According to HSE, monoclinic Ta4TiHfO8N4 (P2_1) has a calculated least direct gap of 3.31 eV, a calculated band gap with spin-orbit coupling of 3.21 eV, a density of 9.88 g/cm³ and an energy above competing phases of 23 meV/atom.